Simulation summary

Calculations on HfTi2V [P4/mmm] with DFT (r2SCAN) yield a formation energy of 0.03 eV/atom.

With r²SCAN+rVV10, we obtain for Ag4GeTe3 [Cc] a formation energy of 0.01 eV/atom.

With DFT (r2SCAN), we obtain for BaMgAl2Si [No. 44] a formation energy of -0.29 eV/atom.

Calculations on Y2UN3 [No. 71] with DFT (r2SCAN) yield a formation energy of -1.82 eV/atom.

Calculations on Zn13Al2 [R-3m] with DFT (r2SCAN) yield a formation energy of 0.09 eV/atom.

Calculations on CePdIn5 [P4/mmm] with DFT (r2SCAN) yield a formation energy of -0.55 eV/atom.

With DFT (r2SCAN), we obtain for BaAuGa [No. 198] a formation energy of -0.74 eV/atom.

With DFT (r2SCAN), we obtain for La2Ni7P4 [No. 31] a formation energy of -0.89 eV/atom.

Calculations on SrZnSi [No. 12] with DFT (r2SCAN) yield a formation energy of -0.39 eV/atom.

With DFT (r2SCAN), we obtain for Sr2V2O7 [Cmc21] a formation energy of -2.94 eV/atom.

With r²SCAN+rVV10, we obtain for C12H16O2 [No. 14] a formation energy of -0.19 eV/atom.

With DFT (r2SCAN), we obtain for SrIr2Sn2 [I4/mmm] a formation energy of -0.46 eV/atom.